Computed values

bare Ru(0001) against amorphous Si3N4 having 4.3 NH2 and 4.3 NH sites per nm², initial uptake of tricarbonyl(2,3-dimethylbutadiene)ruthenium with no inhibitor, under 10 Pa of precursor
functional: transition-state theory on r2SCAN+rVV10 (no better than guessing on published processes)
remark: this method missed its lab check on sticking probabilities; first steps on ideal surfaces, not a film's selectivity; one patch of a glass that a learned potential made; the slab has a lower form; this approach missed its lab check on selectivity; uptake on Ru(0001) may be too high
orders of magnitude by which uptake on Ru(0001) is faster than on Si3N4 at 150 °C: 17.0
orders of magnitude by which uptake on Ru(0001) is faster than on Si3N4 at 250 °C: 14.6
orders of magnitude by which uptake on Ru(0001) is faster than on Si3N4 at 350 °C: 12.9